When the F-decorated O vacancy close to the interface of Si4O5N2 on Si(001) (distance from interface 1 into the amorphous Si4O5N2: 1.5 Å) is calculated with r2SCAN (remark: one site in one model; not checked against measurements), the energy required to remove F as a free atom with EF at the top of the Si valence band is 4.81 eV and the BE relative to gas-phase atomic F (EF = (EC + EV)/2 of Si, positive = favorable binding) is 4.43 eV.